Simulation summary

compound	space group	method	result
chalcopyrite copper aluminium disulphide	-	the study of doping limits (r²SCAN, against HSE06's band edges)	n-type doping limit below the conduction-band bottom 1.48 eV; p-type doping limit above the valence-band top -0.28 eV; lower doping limit -0.28 eV
CaLa₂O₂	I4/mmm	DFT-r2SCAN	energy of formation -2.43 eV per atom